Calculated properties

Formula & Symmetry & Functional & net spin moment μS from a spin-orbit calculation [μB per formula unit] \\
\hline
monoclinic Fe4Sb3 & C2/m, No. 12 & DFT-r2SCAN & 10.27 \\